At the MACE-MPA-0 (machine-learned potential) level, Ba2Sr2CuPdO4Se2 (I-4m2) (remark: doubtful: the cell and its end members may not have kept one structure) shows an E$_{mix}$ (ref. BaSrCuO$_2$Se and BaSrPdO$_2$Se, both I4/mmm) of -22.53 meV/atom.